First-principles data

[r²SCAN+SOC] Ta4Ti (R-3m): electronic DOS in a window of about ±0.4 eV centered on the Fermi energy = 1.424 states/eV per atom
[r²SCAN+SOC] YTa2N4 (Cmcm): electronic DOS in a window of about ±0.4 eV centered on the Fermi energy = 0.151 states/eV per atom